First-principles data

r2SCAN meta-GGA run on Pt₂Pd₃Sb [No. 65] finished: real relative permittivity (n² − k²) at 633 nm = -8.5, imaginary part of the dielectric function at 633 nm = 23